ordered Mg0.375Zn0.625S0.5Se0.5 [#6]
functional: DFT (PBEsol)
CBM effective mass: 0.16 m0

Al2LaYO6 [#164], with the lattice vectors of YLuAl2O6
functional: DFT-LDA
remark: doubtful
CBM effective mass: 0.43 m0

ordered Cd0.5Zn0.5Te [#8], biaxial ε∥ = -3%, (001) plane
functional: GLLB-SC
CBM effective mass: 0.10 m0

Ge2BiSbTe5 [#1], 56% unlike-species pairs, P1 ordering
functional: DFT (r2SCAN)
CBM effective mass: 0.14 m0

ordered BeI1.25Br0.75 [#1], at p = 1.5 GPa
functional: r2SCAN+D3(BJ)
CBM effective mass: 0.47 m0

Pb7S6Se [#12], uniaxially strained by +2% along [001], zero transverse strain
functional: DFT (PBE)
remark: doubtful
CBM effective mass: 0.16 m0

LaAlGa2O6 [R3]
functional: DFT (PBEsol)
CBM effective mass: 0.32 m0

SnHfCd4O8 [#10], at p = 5 GPa
functional: DFT (PBEsol)
CBM effective mass: 0.18 m0

Al2GaN3 [#8], uniaxial strain ε = -2.4% along [100]
functional: DFT (PBE)
CBM effective mass: 0.27 m0

HfSiO4 [R-3m]
functional: LAK
CBM effective mass: 0.89 m0

Ta3SbO10 [#6], uniaxial strain ε = -0.8% along [100]
functional: DFT (PBEsol)
remark: doubtful
CBM effective mass: 1.22 m0

ordered W0.5Mo0.5S1.5Se0.5 [#156], biaxial ε∥ = +2%, (0001) plane
functional: PBE+D3(BJ)
CBM effective mass: 0.43 m0

Ge5SiN8 [I-4]
functional: WC
CBM effective mass: 0.26 m0

SnSi2Ge3 [#8], Cm ordered phase
functional: DFT (r2SCAN)
remark: doubtful
CBM effective mass: 0.09 m0

AlGa5N6 [#146], biaxial ε∥ = -1.6%, (0001) plane
functional: DFT (PBEsol)
CBM effective mass: 0.21 m0

ordered W0.5Mo0.5Se2, sheet, in-plane εxx = εyy = +3%
functional: GFN1-xTB (tight binding)
CBM effective mass: 0.51 m0